DFT results

PBEsol predicts that a neutral Zn antisite on the Sn site (Zn_Sn) in ordered Cd0.5Zn1.5SnO4 in R-3m (simulation box of 28 atoms) has a net spin magnetization integrated over the cell of 2 μ_B and a highest spin moment of any atom of 0.289 μ_B.

PBEsol gives Bi substituting for Ge in Ge3Si3N8 in R3 (1 in 6) a net spin magnetization integrated over the cell of 0.925 μ_B and a highest spin moment of any atom of 0.183 μ_B.